Compound; Space group; System; measured; Functional; Remark; Result
GaSrSiH; P3m1; (11-20)-oriented surface, 6.3 Å film; -; r2SCAN; -; height difference between the highest and lowest nuclei in the film 6.231 Å
WMoN2 (tungsten molybdenum nitride); P3m1; neutral V_Mo defect, 36-atom cell; -; rev-vdW-DF2; -; DOS within ~0.4 eV of E_F 0.537 states/eV per atom
β-Cu2HgI4; I-42m; (101) surface, 16.7 Å film; -; PBEsol; -; E_surf 0.16 J m⁻²
Pt3PdGeSi3; Pm; -; -; PBEsol; -; calculated energy band gap 0.00 eV
Ge7Sn; Pmn21; neutral Ge vacancy (site 1 of 7), 32-atom cell, Ge-rich; -; LDA; doubtful: it includes the strain energy of another functional's geometry; defect formation enthalpy ΔH_f 1.89 eV
Ta-Nb compound TaNb3; Fm-3m; (110)-oriented surface, 11.7 Å film; -; PBE; -; work function Φ 4.57 eV
WHfN2O2; Pc; -; -; LAK; doubtful: it includes the strain energy of another functional's geometry; ΔE_f -1.98 eV/atom
La2YLuO6; P3m1; (11-20) surface, 7.6 Å film; -; PBEsol; -; calculated energy band gap 2.86 eV
Sn4S5TeSe2; Cm; neutral V_S defect (site 4 of 4), 24-atom cell; -; LDA; -; DOS within ~0.4 eV of E_F 0.160 states/eV per atom
dibarium nitride; R-3m; (11-20)-oriented surface, 5.9 Å film; -; r2SCAN; -; E_surf 0.39 J m⁻²
anti-CdI2-type silver subfluoride; -; -; a = 2.996, c = 5.691 Å (hexagonal, CdI2 type, X-ray powder diffraction), density 8.57 g/cm³; PBEsol; -; "unit-cell edge length a 2.941 Å; c lattice constant 5.735 Å; D_calc 9.070 g cm⁻³; average nearest-neighbor distance ⟨d_NN⟩ 2.451 Å; shortest nearest-neighbor distance 2.451 Å"
ZrHf3S4Se4; P3m1; two-dimensional crystal, 1 layer; -; PET-MAD-S 1.6 (machine-learned potential); doubtful: it includes the strain energy of another functional's geometry; ΔE_f -1.67 eV/atom
dinickel boride; I4/mcm; (100)-oriented surface, 5.0 Å film; -; MACE-MPA-0 (machine-learned potential); -; E_surf 3.06 J m⁻²
PbSnSTe; Cm; (010)-oriented surface, 6.6 Å film; -; PBE; -; E_surf 0.32 J m⁻²
KAg3H2N2; R3m; -; -; r2SCAN; doubtful: it includes the strain energy of another functional's geometry; excess enthalpy over a mechanical mixture of R3m K2HN and R3m Ag2HN 130.6 meV/atom
HfZrH4 (hafnium zirconium hydride); C2/m; F_H defect (6-fold site), 25% F; -; PBE; doubtful: the average over energy may be far from the value at the Fermi level itself, and can even change the other way; DOS within ~0.4 eV of E_F 0.235 states/eV per atom
strontium nitride fluoride; -; (11-20)-cut slab, about 8 Å thick ({110} on the underlying cubic axes), with Br for the outermost F; -; HSE06; -; electron affinity χ 1.73 eV
scandium aluminate; Imma; -; -; r2SCAN; -; ΔE_f -3.54 eV/atom
TiPdSi2 (titanium palladium silicide); Pmn2_1; (100)-oriented surface, 7.8 Å film; -; optB88-vdW; -; work function Φ 4.77 eV
Y2CO; R-3m; (10-10)-oriented surface, 4.0 Å film; -; PBEsol; -; DOS within ~0.2 eV of E_F 0.470 states/eV per atom
HfZr2N3 (hafnium zirconium nitride); Immm; O_N defect (site 1 of 2), 16.7% O; -; r2SCAN; -; DOS within ~0.4 eV of E_F 0.335 states/eV per atom
Co-Cu compound Co2Cu; I4/mmm; (100)-oriented surface, 6.4 Å film; -; r2SCAN; -; total magnetic moment per atom 1.26 μ_B/atom
Mo2W2Se6TeS; -; two-dimensional crystal; -; optB86b-vdW; doubtful; IP 5.42 eV
monoclinic scandium oxide; -; neutral V_O defect (site 4 of 5), 30-atom cell, O-rich; -; vdW-DF-cx; doubtful: it includes the strain energy of another functional's geometry; defect formation enthalpy ΔH_f 6.67 eV
MgCdZn4O6 (magnesium cadmium zinc oxide); Cm; -; -; PBE; -; "direction-averaged hole mass m_h (harmonic mean) 0.505 m0; excess enthalpy over a mechanical mixture of Cmc21 MgZn2O3 and Cmc21 CdZn2O3 9.606 meV/atom"
Nb4SiCN2; I4/mmm; -; -; r2SCAN; -; ΔE_f -0.48 eV/atom
tetradymite-type Sb2SeTe2; -; two-dimensional crystal, 1 layer; -; LDA; -; electron affinity χ 4.30 eV
Ti2CN; R-3m; neutral N vacancy, 28-atom cell, from the pure elements; -; PET-OMat-S (machine-learned potential); -; defect formation enthalpy ΔH_f 2.67 eV
yttrium diboride; -; (11-20)-cut slab, about 10 Å thick, with Zr for the outermost Y; -; PBEsol; -; "average nearest-neighbor distance ⟨d_NN⟩ 2.041 Å; distance between the outermost atomic planes 8.030 Å; nearest-neighbor distance between a substituted site and the rest of the film 2.598 Å"
YVO4; I41/amd; (110) surface, 5.0 Å film; bulk YVO4 (I41/amd): optical gap 4.0 eV (absorption edge, approximate); RPBE; -; calculated energy band gap 3.19 eV
murashkoite (iron monophosphide); -; neutral V_Fe defect, 32-atom cell, Fe-rich; -; MACE-MPA-0 (machine-learned potential); -; defect formation enthalpy ΔH_f 1.66 eV
Mg2ZnO3; P-3m1; -; -; PBEsol0; -; "calculated width of the largest electronic gap close to E_F 5.311 eV; calculated electronic gap between occupied and empty levels 5.311 eV"